{"formula": "Ag2MnSiSe4", "sg": "I-42m", "xc": "HSE06 hybrid DFT", "calculated band-gap energy [eV]": 1.84}
{"formula": "Rb3Co(CN)6", "sg": "P2_1/c", "xc": "HSE06 hybrid DFT", "calculated band-gap energy [eV]": 6.87}
{"formula": "ZrMoO5", "sg": "C2/c", "xc": "GW (G₀W₀@r²SCAN)", "calculated band-gap energy [eV]": 4.51}
{"formula": "Li4YOsO6", "sg": "C2", "xc": "HSE06 hybrid DFT", "calculated band-gap energy [eV]": 2.86}